{"formula": "rock-salt InN", "case": "(001) surface, d_slab = 4.7 Å", "xc": "r²SCAN+D4", "remark": "doubtful", "work function [eV]": 4.31}